Calculated properties

| formula | space group | method | mean atomic volume [Å^3/atom] |
|---|---|---|---|
| Co3Zn | P-6m2, no. 187 | PBEsol | 10.9 |